Calculated properties

Q: What does HSE06 give for a CsRb4Br5(001) slab (I4/mmm) (17.3-Å-thick slab)?
A: The ionization energy is 6.6 eV.

Task: estimate the HSE06 result for a RbZnP(11-20) slab (P63/mmc) (8.1-Å-thick slab).
Answer: ionization energy 3.8 eV